Cs2NaMnF6 in I4/mmm, No. 139 by r2SCAN+U => vibrational Helmholtz energy A_vib at 50 K 38 meV per atom, vibrational Helmholtz energy A_vib at 100 K 35 meV per atom, vibrational Helmholtz energy A_vib at 200 K 18 meV per atom, vibrational Helmholtz energy A_vib at 298 K -10 meV per atom, vibrational Helmholtz energy A_vib at 600 K -135 meV per atom, vibrational Helmholtz energy A_vib at 1000 K -359 meV per atom
Sr2ZnBiP in P2_1/m, No. 11 by r2SCAN+rVV10 => vibrational Helmholtz energy A_vib at 50 K 23 meV per atom, vibrational Helmholtz energy A_vib at 100 K 17 meV per atom, vibrational Helmholtz energy A_vib at 200 K -10 meV per atom, vibrational Helmholtz energy A_vib at 298 K -48 meV per atom, vibrational Helmholtz energy A_vib at 600 K -207 meV per atom, vibrational Helmholtz energy A_vib at 1000 K -478 meV per atom
tusionite (MnSn(BO3)2) by r2SCAN+U => vibrational Helmholtz energy A_vib at 50 K 99 meV per atom, vibrational Helmholtz energy A_vib at 100 K 98 meV per atom, vibrational Helmholtz energy A_vib at 200 K 92 meV per atom, vibrational Helmholtz energy A_vib at 298 K 80 meV per atom, vibrational Helmholtz energy A_vib at 600 K 13 meV per atom, vibrational Helmholtz energy A_vib at 1000 K -127 meV per atom
ordered MgTe0.5Se0.5 in P3m1, No. 156 by r2SCAN+rVV10 => vibrational Helmholtz energy A_vib at 50 K 31 meV per atom, vibrational Helmholtz energy A_vib at 100 K 26 meV per atom, vibrational Helmholtz energy A_vib at 200 K 5 meV per atom, vibrational Helmholtz energy A_vib at 298 K -26 meV per atom, vibrational Helmholtz energy A_vib at 600 K -165 meV per atom, vibrational Helmholtz energy A_vib at 1000 K -409 meV per atom
NiV2O6 in C2/m by r2SCAN+U => vibrational Helmholtz energy A_vib at 50 K 75 meV per atom, vibrational Helmholtz energy A_vib at 100 K 74 meV per atom, vibrational Helmholtz energy A_vib at 200 K 66 meV per atom, vibrational Helmholtz energy A_vib at 298 K 51 meV per atom, vibrational Helmholtz energy A_vib at 600 K -29 meV per atom, vibrational Helmholtz energy A_vib at 1000 K -189 meV per atom
MgPdPt2O6 in Cmmm, No. 65 by DFT-r2SCAN => vibrational Helmholtz energy A_vib at 50 K 75 meV per atom, vibrational Helmholtz energy A_vib at 100 K 74 meV per atom, vibrational Helmholtz energy A_vib at 200 K 66 meV per atom, vibrational Helmholtz energy A_vib at 298 K 52 meV per atom, vibrational Helmholtz energy A_vib at 600 K -24 meV per atom, vibrational Helmholtz energy A_vib at 1000 K -181 meV per atom
LaS2 in Pnma by DFT-r2SCAN => vibrational Helmholtz energy A_vib at 50 K 34 meV per atom, vibrational Helmholtz energy A_vib at 100 K 31 meV per atom, vibrational Helmholtz energy A_vib at 200 K 14 meV per atom, vibrational Helmholtz energy A_vib at 298 K -14 meV per atom, vibrational Helmholtz energy A_vib at 600 K -142 meV per atom, vibrational Helmholtz energy A_vib at 1000 K -370 meV per atom
bismuth scandate in Pnma, No. 62 by DFT-r2SCAN => vibrational Helmholtz energy A_vib at 50 K 53 meV per atom, vibrational Helmholtz energy A_vib at 100 K 51 meV per atom, vibrational Helmholtz energy A_vib at 200 K 39 meV per atom, vibrational Helmholtz energy A_vib at 298 K 18 meV per atom, vibrational Helmholtz energy A_vib at 600 K -84 meV per atom, vibrational Helmholtz energy A_vib at 1000 K -276 meV per atom
RuIrF6 in P312, No. 149 by DFT-r2SCAN => vibrational Helmholtz energy A_vib at 50 K 59 meV per atom, vibrational Helmholtz energy A_vib at 100 K 57 meV per atom, vibrational Helmholtz energy A_vib at 200 K 47 meV per atom, vibrational Helmholtz energy A_vib at 298 K 28 meV per atom, vibrational Helmholtz energy A_vib at 600 K -65 meV per atom, vibrational Helmholtz energy A_vib at 1000 K -246 meV per atom
MgCrF6 in R-3, No. 148 by r2SCAN+U => vibrational Helmholtz energy A_vib at 50 K 60 meV per atom, vibrational Helmholtz energy A_vib at 100 K 59 meV per atom, vibrational Helmholtz energy A_vib at 200 K 49 meV per atom, vibrational Helmholtz energy A_vib at 298 K 32 meV per atom, vibrational Helmholtz energy A_vib at 600 K -59 meV per atom, vibrational Helmholtz energy A_vib at 1000 K -236 meV per atom
Cu6TaNbS8 in P-4m2, No. 115 by DFT-r2SCAN => vibrational Helmholtz energy A_vib at 50 K 38 meV per atom, vibrational Helmholtz energy A_vib at 100 K 35 meV per atom, vibrational Helmholtz energy A_vib at 200 K 18 meV per atom, vibrational Helmholtz energy A_vib at 298 K -9 meV per atom, vibrational Helmholtz energy A_vib at 600 K -134 meV per atom, vibrational Helmholtz energy A_vib at 1000 K -357 meV per atom
Mg2MnSnO6 in R3 by r2SCAN+U => vibrational Helmholtz energy A_vib at 50 K 75 meV per atom, vibrational Helmholtz energy A_vib at 100 K 74 meV per atom, vibrational Helmholtz energy A_vib at 200 K 69 meV per atom, vibrational Helmholtz energy A_vib at 298 K 57 meV per atom, vibrational Helmholtz energy A_vib at 600 K -14 meV per atom, vibrational Helmholtz energy A_vib at 1000 K -163 meV per atom
LiEu2(CN2)Br3 in Fd-3m, No. 227 by DFT-r2SCAN => vibrational Helmholtz energy A_vib at 50 K 53 meV per atom, vibrational Helmholtz energy A_vib at 100 K 48 meV per atom, vibrational Helmholtz energy A_vib at 200 K 26 meV per atom, vibrational Helmholtz energy A_vib at 298 K -6 meV per atom, vibrational Helmholtz energy A_vib at 600 K -142 meV per atom, vibrational Helmholtz energy A_vib at 1000 K -378 meV per atom
barium cuprate in Cmcm, No. 63 by DFT-r2SCAN => vibrational Helmholtz energy A_vib at 50 K 46 meV per atom, vibrational Helmholtz energy A_vib at 100 K 43 meV per atom, vibrational Helmholtz energy A_vib at 200 K 28 meV per atom, vibrational Helmholtz energy A_vib at 298 K 4 meV per atom, vibrational Helmholtz energy A_vib at 600 K -110 meV per atom, vibrational Helmholtz energy A_vib at 1000 K -318 meV per atom
Dy3CuGeS7 in P6_3, No. 173 by DFT-r2SCAN => vibrational Helmholtz energy A_vib at 50 K 37 meV per atom, vibrational Helmholtz energy A_vib at 100 K 34 meV per atom, vibrational Helmholtz energy A_vib at 200 K 17 meV per atom, vibrational Helmholtz energy A_vib at 298 K -11 meV per atom, vibrational Helmholtz energy A_vib at 600 K -136 meV per atom, vibrational Helmholtz energy A_vib at 1000 K -360 meV per atom
CaMg2Ti2O7 in Cmc2_1, No. 36 by DFT-r2SCAN => vibrational Helmholtz energy A_vib at 50 K 69 meV per atom, vibrational Helmholtz energy A_vib at 100 K 68 meV per atom, vibrational Helmholtz energy A_vib at 200 K 62 meV per atom, vibrational Helmholtz energy A_vib at 298 K 48 meV per atom, vibrational Helmholtz energy A_vib at 600 K -30 meV per atom, vibrational Helmholtz energy A_vib at 1000 K -188 meV per atom